Computed values

Formula	Symmetry	System	Method	Remark	Result
HfZrCrN3	No. 156	neutral chromium antisite on the zirconium site, 24-atom simulation cell	GGA-PBE	-	density of states within about 0.4 eV of the Fermi level 0.371 states/eV per atom; spin polarisation near the Fermi level 1.99 %; net spin moment of the cell 11.32 μB; largest spin moment on one atom 2.591 μB
WVC	P3m1	-	vdW-DF-cx	-	density of states within about 0.4 eV of the Fermi level 0.468 states/eV per atom
KCu4S3	No. 123	phosphorus on the sulfur site (8-fold site), site fraction 1/12	vdW-DF-cx	-	density of states within about 0.4 eV of the Fermi level 0.389 states/eV per atom
beta-Nb2N	-	neutral nitrogen vacancy (site 1 of 2), 27-atom simulation cell	GGA-PBEsol	-	density of states within about 0.4 eV of the Fermi level 0.517 states/eV per atom
Al2NP	No. 21	ε_biaxial = +0.8%, strain plane (110) in the ordered-cell basis	optB86b-vdW	doubtful	density of states within about 0.4 eV of the Fermi level 0.074 states/eV per atom
Ti4CoIrNi2Si4	No. 6	-	revPBE	-	density of states within about 0.4 eV of the Fermi level 0.702 states/eV per atom
ordered Hf0.8Zr0.2N	No. 87	chlorine on the nitrogen site (next to 5 Hf and 1 Zr), 20% Cl doping	r²SCAN	-	density of states within about 0.4 eV of the Fermi level 0.307 states/eV per atom
WMoC	No. 30	-	r²SCAN	-	density of states within about 0.4 eV of the Fermi level 0.504 states/eV per atom